We ran r²SCAN+rVV10 on a polar o-phase (Pca21) HfO2 (111) film with 5 layers of metal ions and vacuum on both sides (c as the polar axis, uptake of 2 H2O per surface in a 45 Å² cell) (remark: not checked against measurements) and found that its average bond length of 3-fold coordinated O at the positive polar surface is 2.13 Å, its average Bader charge of 3-fold coordinated O on the positive polar surface is -1.33 e, its average bond length of 4-fold coordinated O at the positive polar surface is 2.19 Å, its average Bader charge of 4-fold coordinated O on the positive polar surface is -1.35 e, its average M–OH bond length for OH attached to 1 metal center at the P+ surface is 2.01 Å and its mean Bader charge of OH ligands bound to 1 cation on the face at the positive end of the polarization is -0.67 e.

We ran r²SCAN+rVV10 on an unsupported 2-cation-layer Hf0.5Zr0.5O2 (101) slab cleaved from the tetragonal P42/nmc phase (clean slab, Hf and Zr on alternating planes, indexed to a 3.6 × 3.6 × 5.2 Å bulk cell) (remark: not checked against measurements) and found that its average bond length d_avg of O coordinated to 3 metal atoms at the surface with higher E_vac is 2.22 Å, its ⟨q_Bader⟩ of O bound to 3 cations at the higher-E_vac surface is -1.35 e, its average bond length d_avg of O coordinated to 4 metal atoms at the surface with higher E_vac is 2.18 Å and its ⟨q_Bader⟩ of O bound to 4 cations at the higher-E_vac surface is -1.32 e.

When a polar o-phase (Pca21) ZrO2 (001) film with 6 layers of metal ions and vacuum on both sides (polar axis c, each side gains 3 H2O for every 27 Å² cell, face names follow the film's polarization when cut) is calculated with r²SCAN+rVV10 (remark: not checked against measurements; the film left that phase as it relaxed, and what it became depends on the search), the average bond length of 3-fold coordinated O at the positive polar surface is 2.09 Å, the average Bader charge of 3-fold coordinated O on the positive polar surface is -1.30 e, the mean bond distance to the cations for 2-coordinate OH on the positively polarised face is 2.20 Å, the Bader charge averaged over OH species bonded to 2 cations at the surface with positive bound charge is -0.70 e and the mean Bader charge of H2O bound to no cations (at the polarization's positive face) is -0.01 e.